When the (010) surface of Ta2CSe (Imm2) (9.7 Å film) is calculated with LDA+SOC, the E<sub>vac</sub> − E<sub>F</sub> is 4.8 eV.
When the (100) facet of TiW<sub>3</sub> (No. 12) (film thickness 8.9 Å) is calculated with PBEsol, the E<sub>vac</sub> − E<sub>F</sub> is 4.8 eV.
When a sheet of NbS<sub>2</sub> (No. 194) (3-layer slab) is calculated with PBE+D3(BJ), the E<sub>vac</sub> − E<sub>F</sub> is 6.1 eV.
We ran r²SCAN+SOC on the (11-20) surface of WSi3C4 (P3m1) (4.7 Å film) and found that its E<sub>vac</sub> − E<sub>F</sub> is 4.8 eV.